Calculated properties

AsGa, (Se_As + O_As) complex, charge +1, spin 1/2, about Cs symmetry, nucleus: As with 4 Ga at 2.45 to 2.47 Å, 10.24 Å from the atom with the most spin; r2SCAN on HSE06 geometries (remark: this charge is never the stable one; the isotropic part lacks core polarization; in a test radical the isotropic part was over 25% off the all-electron value); isotropic hyperfine coupling to arsenic-75 8.71 MHz; ⁷⁵As anisotropic HFCC (A∥ − A_iso)/2 1.89 MHz